Computed values

[DFT (r2SCAN)] tetragonal Sr2PdAu3Ge4 [P-4m2, No. 115]: magnitude of C_Q(Pd) = 43.0 MHz, highest pure quadrupole resonance frequency of palladium = 12.9 MHz
[r²SCAN+U] Nd2CoMnO6 [P21/c]: magnitude of C_Q(Mn) = 4.76 MHz, highest pure quadrupole resonance frequency of manganese = 1.34 MHz
[r²SCAN+U] orthorhombic CaCoSi4O10 [Ccce, No. 68]: magnitude of C_Q(Co) = 43.4 MHz, highest pure quadrupole resonance frequency of cobalt = 8.55 MHz
[r²SCAN+U+rVV10] monoclinic LiMnInCl4 [P21/m, No. 11]: magnitude of C_Q(Mn) = 23.3 MHz, highest pure quadrupole resonance frequency of manganese = 6.27 MHz, In-site V_zz = -4.38 ×10²¹ V/m², indium electric field gradient (EFG) asymmetry parameter = 0.13, magnitude of C_Q(In) = 81.7 MHz, highest pure quadrupole resonance frequency of indium = 13.6 MHz
[DFT (r2SCAN)] BaLaMg10 [Pmmm]: magnitude of C_Q(La) = 5.71 MHz, highest pure quadrupole resonance frequency of lanthanum = 1.16 MHz
[DFT (r2SCAN)] monoclinic Pd4BiAs [C2/c, No. 15]: magnitude of C_Q(As) = 74.4 MHz, highest pure quadrupole resonance frequency of arsenic = 37.6 MHz
[DFT (r2SCAN)] tetragonal TaVAl2 [P4/mmm, No. 123]: magnitude of C_Q(V) = 3.64 MHz, highest pure quadrupole resonance frequency of vanadium = 0.780 MHz, Al-site V_zz = -2.37 ×10²¹ V/m², aluminum electric field gradient (EFG) asymmetry parameter = 0.36, magnitude of C_Q(Al) = 8.39 MHz, highest pure quadrupole resonance frequency of aluminum = 2.46 MHz
[r²SCAN+U] trigonal CsNaPuF6 [P-31c, No. 163]: magnitude of C_Q(Na) = 0.714 MHz, highest pure quadrupole resonance frequency of sodium = 0.401 MHz, F-site V_zz = 3.43 ×10²¹ V/m², fluorine electric field gradient (EFG) asymmetry parameter = 0.07
[DFT (r2SCAN)] RbF·H2O [Pnma]: magnitude of C_Q(O) = 7.43 MHz, highest pure quadrupole resonance frequency of oxygen = 2.00 MHz, H-site V_zz = 3.05 ×10²¹ V/m², hydrogen electric field gradient (EFG) asymmetry parameter = 0.13, magnitude of C_Q(H) = 0.211 MHz, highest pure quadrupole resonance frequency of hydrogen = 0.165 MHz
[DFT (r2SCAN)] monoclinic Nb2V2W3 [C2/m, No. 12]: magnitude of C_Q(V) = 1.23 MHz, highest pure quadrupole resonance frequency of vanadium = 0.251 MHz
[DFT (r2SCAN)] monoclinic MgPt2Zn2 [C2/m, No. 12]: magnitude of C_Q(Zn) = 5.99 MHz, highest pure quadrupole resonance frequency of zinc = 1.80 MHz
[DFT (r2SCAN)] hexagonal TiCuZn [P-62m, No. 189]: magnitude of C_Q(Zn) = 7.42 MHz, highest pure quadrupole resonance frequency of zinc = 2.22 MHz
[DFT (r2SCAN)] hexagonal TaRuSi [P-62m, No. 189]: magnitude of C_Q(Ru) = 31.3 MHz, highest pure quadrupole resonance frequency of ruthenium = 9.24 MHz
[DFT (r2SCAN)] cubic Er3Ni6Al2 [Im-3m, No. 229]: magnitude of C_Q(Al) = 7.82 MHz, highest pure quadrupole resonance frequency of aluminum = 2.35 MHz
[DFT (r2SCAN)] NiRuPt6 [C2/m]: magnitude of C_Q(Ru) = 25.6 MHz, highest pure quadrupole resonance frequency of ruthenium = 7.63 MHz
[DFT (r2SCAN)] tetragonal Sc4NiBi2 [I4/mcm, No. 140]: magnitude of C_Q(Ni) = 20.6 MHz, highest pure quadrupole resonance frequency of nickel = 10.3 MHz, Bi-site V_zz = 21.2 ×10²¹ V/m², bismuth electric field gradient (EFG) asymmetry parameter = 0.06, magnitude of C_Q(Bi) = 217 MHz, highest pure quadrupole resonance frequency of bismuth = 36.1 MHz
[r²SCAN+U] triclinic SrV(PO4)2 [P-1, No. 2]: magnitude of C_Q(V) = 10.2 MHz, highest pure quadrupole resonance frequency of vanadium = 2.11 MHz
[DFT (r2SCAN)] Sc2CoPt [P4/mmm]: magnitude of C_Q(Co) = 13.4 MHz, highest pure quadrupole resonance frequency of cobalt = 2.87 MHz
[DFT (r2SCAN)] tetragonal Pd8In2Bi [P4/mmm, No. 123]: magnitude of C_Q(Bi) = 268 MHz, highest pure quadrupole resonance frequency of bismuth = 44.7 MHz
[DFT (r2SCAN)] BaMgAu2Al [I-4m2]: magnitude of C_Q(Mg) = 3.68 MHz, highest pure quadrupole resonance frequency of magnesium = 1.11 MHz, Al-site V_zz = -0.72 ×10²¹ V/m², aluminum electric field gradient (EFG) asymmetry parameter = 0.00, magnitude of C_Q(Al) = 2.55 MHz, highest pure quadrupole resonance frequency of aluminum = 0.765 MHz
[DFT (r2SCAN)] hexagonal ScCoGa [P-62m, No. 189]: magnitude of C_Q(Ga) = 18.7 MHz, highest pure quadrupole resonance frequency of gallium = 9.42 MHz
[r²SCAN+rVV10] monoclinic C14H14Cl2N2O4Zn [C2/c, No. 15]: magnitude of C_Q(Zn) = 5.67 MHz, highest pure quadrupole resonance frequency of zinc = 1.66 MHz, Cl-site V_zz = 10.1 ×10²¹ V/m², chlorine electric field gradient (EFG) asymmetry parameter = 0.36, magnitude of C_Q(Cl) = 20.0 MHz, highest pure quadrupole resonance frequency of chlorine = 10.2 MHz
[r²SCAN+rVV10] triclinic C18H10Cl8CuF4N2S2 [P-1, No. 2]: magnitude of C_Q(Cu) = 22.4 MHz, highest pure quadrupole resonance frequency of copper = 11.3 MHz, S-site V_zz = -27.4 ×10²¹ V/m², sulfur electric field gradient (EFG) asymmetry parameter = 0.64, magnitude of C_Q(S) = 46.0 MHz, highest pure quadrupole resonance frequency of sulfur = 24.5 MHz
[DFT (r2SCAN)] tetragonal SrAg8Al4 [I4/mmm, No. 139]: magnitude of C_Q(Al) = 2.28 MHz, highest pure quadrupole resonance frequency of aluminum = 0.632 MHz